{"compound": "Ti4GaSiN2", "space_group": "P-6m2", "method": "DFT (LDA)", "calculated bandgap energy [eV]": 0.00}
{"compound": "BaRh3Al2", "space_group": "P6/mmm", "method": "SevenNet-0 (machine-learned potential)", "G_Hill [GPa]": 37.68, "E_VRH [GPa]": 101.3, "elastic stiffness constant C11 [GPa]": 143.0, "elastic stiffness constant C12 [GPa]": 66.71, "elastic stiffness constant C13 [GPa]": 104.4, "elastic stiffness constant C33 [GPa]": 175.1}